Computed values

Task: estimate the DFT (PBEsol) result for a (100)-oriented surface of tetragonal HfNbAu intermetallic in P4/nmm (film thickness 8.5 Å).
Answer: surface energy 2.25 J/m2

Q: What does DFT (PBEsol) give for a (100)-oriented surface of orthorhombic Ta$_{2}$Au intermetallic in Fmmm (film thickness 9.1 Å)?
A: The surface energy is 2.57 J/m2.

Task: estimate the r2SCAN meta-GGA result for the (110) surface of Ca2Sn2AsP in P4mm (8.9 Å film).
Answer: surface energy 0.46 J/m2

Task: estimate the DFT (PBEsol) result for a (001)-oriented surface of cubic gold tin antimonide (AuSnSb) in P2$_{1}$3 (film thickness 6.6 Å) (remark: doubtful: the cells may differ in a second way, such as a distortion that only some of them made, so their differences needn't come from the stated change).
Answer: surface energy 0.60 J/m2

Task: estimate the DFT (PBEsol) result for a (100)-oriented surface of tetragonal calcium zinc platinum germanide (CaZnPtGe$_{2}$) in I-4m2 (film thickness 8.3 Å).
Answer: surface energy 0.99 J/m2

Task: estimate the DFT-LDA result for a (10-10)-oriented surface of rhombohedral lithium thallium titanium chloride (LiTl$_{2}$TiCl$_{6}$) in R-3 (film thickness 8.0 Å) (remark: doubtful: it includes the strain energy of another functional's geometry).
Answer: surface energy 0.49 J/m2

Q: What does r²SCAN+rVV10 give for a (11-20)-oriented surface of rhombohedral CoNi$_{2}$Cu$_{5}$ intermetallic in R3m (film thickness 3.7 Å) (remark: doubtful: it includes the strain energy of another functional's geometry)?
A: The surface energy is 2.35 J/m2.

Task: estimate the PET-OMat-S (machine-learned potential) result for a (100)-oriented surface of tetragonal Pu$_{2}$Ni$_{2}$Sn intermetallic in P4/mbm (film thickness 7.0 Å) (remark: not the ground state).
Answer: surface energy 1.22 J/m2

Task: estimate the r2SCAN meta-GGA result for a (0001)-oriented surface of hexagonal barium aluminum nitride (Ba$_{3}$AlN$_{3}$) in P6$_{3}$/m (film thickness 11.1 Å).
Answer: surface energy 0.45 J/m2

Q: What does DFT-LDA give for a (10-11)-oriented surface of rhombohedral Pt$_{2}$AuSn$_{4}$ intermetallic in R-3m (film thickness 11.3 Å) (remark: doubtful: it includes the strain energy of another functional's geometry)?
A: The surface energy is 0.83 J/m2.

Task: estimate the r2SCAN meta-GGA result for a (10-10)-oriented surface of trigonal HfZr$_{2}$Ru$_{3}$ intermetallic in P-3m1 (film thickness 3.9 Å).
Answer: surface energy 2.57 J/m2

Task: estimate the HSE06 hybrid DFT result for the (11-20) surface of MoNiCu in P-6m2 (6.1 Å film) (remark: doubtful: it includes the strain energy of another functional's geometry).
Answer: surface energy 2.63 J/m2